Be₅TiN₄ [Pbcm, orthorhombic] by DFT (r2SCAN) => shear modulus 199 GPa, modulus of elasticity 465 GPa
NaGe10MoTe8Se4 [P3m1] by r2SCAN+rVV10 => shear modulus 25 GPa, modulus of elasticity 61 GPa
GdCuGe₂₄Si₃₂P₅H [P1, triclinic] by DFT (r2SCAN) => shear modulus 57 GPa, modulus of elasticity 138 GPa
MgZn₂In₃Al₄SnSbN₁₂ [P1, triclinic] by DFT (r2SCAN) => shear modulus 82 GPa, modulus of elasticity 210 GPa
CrV₃MoO₁₂ [C2, monoclinic] by r2SCAN+U => shear modulus 52 GPa, modulus of elasticity 126 GPa
calcium thiosilicate [Fd3̄m, cubic] by DFT (r2SCAN) => shear modulus 37 GPa, modulus of elasticity 94 GPa
Ag₂Pd₂O₇ [Fd3̄m, cubic] by DFT (r2SCAN) => shear modulus 69 GPa, modulus of elasticity 183 GPa
HfP₂S₆ [R3, rhombohedral] by r2SCAN+rVV10 => shear modulus 15 GPa, modulus of elasticity 37 GPa
Ni₃Te₄ [P3̄m1, trigonal] by DFT (r2SCAN) => shear modulus 23 GPa, modulus of elasticity 60 GPa
LiRuGaSn [F-43m] by DFT (r2SCAN) => shear modulus 28 GPa, modulus of elasticity 77 GPa
La₅AlS₄ [I4/m, tetragonal] by DFT (PBEsol) => shear modulus 38 GPa, modulus of elasticity 98 GPa
Rh₃SbTe₂ [P6₃/mmc, hexagonal] by r2SCAN+rVV10 => shear modulus 49 GPa, modulus of elasticity 131 GPa